Computed values

Calculations on Bi incorporated on the As sublattice (site 1 of 2) in La5As4S (Fmmm) (1 in 12) with PET-OMat-S (machine-learned potential) yield a substitutional energy of 1.62 eV.